DFT results

O'3-NaNiO2 (100) (C2/m), 7.5 Å film by GGA-PBEsol => magnetic moment 0.25 μB/atom
orthorhombic BaCuMnSe3 (110) (Cmcm), 7.6 Å film by HSE => magnetic moment 0.67 μB/atom
orthorhombic Mg2FeGa3 (Cmcm) by GGA-PBEsol => magnetic moment 0.21 μB/atom
Fe4Al3Si (P4/mmm) by LDA => magnetic moment 0.17 μB/atom
tetragonal BaCaMnCoO5 (I4/mmm) by GGA-PBEsol => magnetic moment 0.53 μB/atom
DyAu2In (Fm-3m), (110) surface, 4.9 Å film by GGA-PBEsol => magnetic moment 1.14 μB/atom
monoclinic Zr3Cr2N5 (C2/m) by r²SCAN => magnetic moment 0.47 μB/atom
tetragonal TiCo8 (101) (I4/mmm), 9.5 Å film by GGA-PBEsol (remark: doubtful) => magnetic moment 1.22 μB/atom
tetragonal Cs2VF4 (001) (I4/mmm), 7.3 Å film by r²SCAN (remark: not the ground state) => magnetic moment 0.43 μB/atom
Pd3Ni2 (C2/c), (001) surface, 8.6 Å film by GGA-PBEsol => magnetic moment 0.53 μB/atom
VSnS4 (P21/c) by OFR2 => magnetic moment 0.22 μB/atom
orthorhombic Sc2CoAs (010) (Amm2), 10.7 Å film by HSE => magnetic moment 0.17 μB/atom
rhombohedral Co2PdNi2 (10-11) (R-3m), 4.4 Å film by r²SCAN => magnetic moment 1.19 μB/atom
ScMnSi, (100) film, about 8 Å thick (on the ordered crystal's own axes), with V for the outermost Mn by GGA-PBEsol => magnetic moment 0.07 μB/atom
tetragonal YMnFeSi2 (I-4m2) by LDA => magnetic moment 0.53 μB/atom
monoclinic Mn2TiS4 (C2/m) by HSE (remark: doubtful: the run may have ended in a false, metastable or unconverged electronic or spin state) => magnetic moment 1.15 μB/atom